PBEsol predicts that Hf3Nb4N7 (C2/m) has a formation energy of -1.51 eV/atom.